Computed values

According to r2SCAN, orthorhombic Y5MgAg6 (Immm) has an Y 4d PDOS at EF (states/eV/Y atom) of 0.98 and an Ag 4d PDOS at EF (states/eV/Ag atom) of 0.058.

At the r2SCAN level, orthorhombic CoPd2Al2 (Cmmm) shows a Co 3d PDOS at EF (states/eV/Co atom) of 0.34, a Pd 4d PDOS at EF (states/eV/Pd atom) of 0.19 and an Al 3p PDOS at EF (states/eV/Al atom) of 0.17.

According to r2SCAN, Mn3RuRh12 (P4/mmm) has a Mn 3d PDOS at EF (states/eV/Mn atom) of 0.50, a Ru 4d PDOS at EF (states/eV/Ru atom) of 1.27 and a Rh 4d PDOS at EF (states/eV/Rh atom) of 0.99.

At the r2SCAN level, tetragonal MgIn5Sn (P4/mmm) shows an In 5s PDOS at EF (states/eV/In atom) of 0.13, an In 5p PDOS at EF (states/eV/In atom) of 0.30, a Sn 5s PDOS at EF (states/eV/Sn atom) of 0.090 and a Sn 5p PDOS at EF (states/eV/Sn atom) of 0.34.